DFT results

rev-vdW-DF2 gives atomic Ru adsorbed on Ru/Si-terminated CsCl-type RuSi(110) precovered with 14.4 Si per nm² (supercell area of 0.97 nm²) a net atoms-in-molecules (AIM) charge of the adsorbate of -0.85 e, a ΔΦ (after minus before adsorption) of 0.13 eV and a top harmonic vibrational frequency of the adsorbed species of 238 cm^-1.
PBEsol ΔSCF on r2SCAN geometries gives Ca$_{Ga}$ in zincblende gallium arsenide (charge -1, atom: Ga with 4 As at 2.40 to 2.47 Å, 4.1 Å from the defect) (remark: such values missed their lab check, which had only other elements; one k-point can split like atoms by about 0.3 eV) a Ga 2p binding energy shift with respect to the pristine bulk of -0.25 eV.
LAK on r2SCAN geometries predicts that an In atom (with a share of the trapped electrons; neighbours O at 2.12, 2.19, 2.32 and 2.59 Å; nearest metal Ga at 2.76 Å; 2.91 Å from the defect) at interstitial H (charge -1; as a hydroxyl; nearest metals In at 2.6 Å, In at 2.7 Å, In at 2.7 Å, In at 2.8 Å and In at 2.9 Å) in amorphous multicomponent oxide with In, Ga and Zn cations in a mole ratio of 2:3:1 (remark: such values missed their lab check, which had only other elements; a learned potential made the glass; it may ionize in a larger cell; metals trap two of the electrons, and in HSE06 such forms are almost never as stable as charge +1; includes a lasting rearrangement of the glass) has a ¹¹⁵In quadrupolar coupling constant C_Q of -406 MHz and a quadrupolar asymmetry parameter η$_{Q}$ of 0.85.
HSE06 gives Al$_{La}$-Al$_{La}$ in hexagonal lanthanum oxide [P$\bar{3}$m1, no. 164] (charge +1, spin 1/2, about C1 symmetry, nucleus: La with 7 O at 2.35 to 2.88 Å, 2.75 Å from the atom with the most spin, mean of 2 alike) (remark: the isotropic part lacks core polarization) a principal ¹³⁹La hyperfine coupling of smallest magnitude of -12.8 MHz, a middle eigenvalue of the ¹³⁹La hyperfine interaction tensor (ordered by absolute value) of -14.3 MHz and a largest-magnitude principal value of the HFC tensor A(¹³⁹La) of -16.6 MHz.
r2SCAN+rVV10 on rev-vdW-DF2 geometries gives an ordered monolayer of the alkyne C6H10 (R-C≡CH → RCC* + ½ H2, R = butyl) on clean Ag(111) (remark: not checked against measurements; a small difference, which magnifies errors) a ΔE$_{rxn}$ per additional molecule for a coverage change from 3.97 to 4.63 nm⁻² (exothermic if negative) of -0.3 eV and a ΔE$_{rxn}$ per additional molecule for a coverage change from 4.63 to 5.56 nm⁻² (exothermic if negative) of -0.3 eV.
r2SCAN on HSE06 geometries predicts that Ta on Hf's site next to a vacancy of O in HfZrO4 [Pc] (polar orthorhombic phase, Hf and Zr in alternate (001) planes, charge -2, spin 1/2, on the O site with 1 Hf and 2 Zr at a mean 2.11 Å, about C1 symmetry) has an integrated spin density summed over all Hf sites of 0.00 electrons, an integrated spin density summed over all O sites of 0.21 electrons, an integrated spin density summed over all Ta sites of 0.59 electrons and an integrated spin density summed over all Zr sites of 0.20 electrons.
PBEsol on rescaled r2SCAN geometries predicts that a free-standing 1.78 nm thick (001) film of TiSi2 [Cmcm] (10 atomic layers, 300 K, current along [1-10]) (remark: not checked against measurements) has a width-normalized ballistic conductance at ΔE$_{F}$ = -0.2 eV of 5.81 G₀/nm, a width-normalized ballistic conductance at ΔE$_{F}$ = -0.1 eV of 4.28 G₀/nm, a width-normalized ballistic conductance at ΔE$_{F}$ = +0.1 eV of 2.82 G₀/nm and a width-normalized ballistic conductance at ΔE$_{F}$ = +0.2 eV of 3.81 G₀/nm.
transition-state theory on r2SCAN+rVV10 gives the reaction B-O-H* + ZrCl4 → B-O-ZrCl3* + HCl (next cycle's ligand exchange; following O-H* + BCl3 → O-BCl2* + HCl and then O-BCl2* + H2O → O-BCl(OH)* + HCl and then O-BCl(OH)* + H2O → O-B(OH)2* + HCl; the grafted B is bonded to one O of the surface) on α-cristobalite SiO$_{2}$(101) slab with 4.9 single Si–OH groups per square nanometer of surface (cell area 1.63 nm²) (remark: this method missed its lab check on barriers; the products lie above the transition state) a decadic logarithm of the rate of passage over the barrier (s⁻¹ per empty site) starting from gas at 1 Torr and 400 °C of 4.0, a log10 k for the surface reaction of the adsorbed reactant (k in s⁻¹, 100 °C) of 4.4, a log10 k for the surface reaction of the adsorbed reactant (k in s⁻¹, 200 °C) of 6.1, a log10 k for the surface reaction of the adsorbed reactant (k in s⁻¹, 300 °C) of 7.2 and a log10 k for the surface reaction of the adsorbed reactant (k in s⁻¹, 400 °C) of 8.0.
HSE06 on r2SCAN geometries gives an O atom (bonded to 2 In and 1 Ga; 2.58 Å from the defect) at interstitial H (charge -1; as a hydroxyl; nearest metals Ga at 2.3 Å, Ga at 2.5 Å, In at 2.6 Å, Ga at 2.6 Å and In at 2.9 Å) in amorphous In-Ga oxide (In:Ga = 1:1) (remark: such values missed their lab check; a learned potential made the glass; metals trap two of the electrons, and in HSE06 such forms are almost never as stable as charge +1; includes a lasting rearrangement of the glass) a C_Q (e²qQ/h) of ¹⁷O of 6.14 MHz.
r2SCAN+rVV10 gives a freestanding (111)-oriented monoclinic ZrO$_{2}$ (P21/c) thin film with a thickness of 6 cation layers (clean surfaces, 2 Al substituting for Zr and 1 O vacancy per 49 Å² cell, dopants in the surface cation layer) (remark: this method missed its lab check) a ΔE$_{seg}$ vs. mid-slab site (< 0 if segregation is favored) of -0.911 eV per Al.
r2SCAN+rVV10 predicts that the reaction H* + H* → H2(g) (recombinative desorption) at two top atoms that face each other across a trough (Ge-H and Ge-H) on H-covered Si(110) (1.25 nm² cell) (remark: this method missed its lab check on barriers) has an E$_{act}$ of 1.84 eV and an E$_{b}$,rev referenced to the adsorbed products of 0.12 eV.
a collision-limit estimate on PBE0-D3(BJ) predicts that the gas-phase reaction MoCl5(NCMe) → MoCl5 + MeCN (NCMe: acetonitrile) (remark: not checked against measurements) has an upper limit of log10 k∞ (k∞ in s⁻¹) at 200 °C of 10.5, an upper limit of log10 k∞ (k∞ in s⁻¹) at 300 °C of 11.7 and an upper limit of log10 k∞ (k∞ in s⁻¹) at 400 °C of 12.5.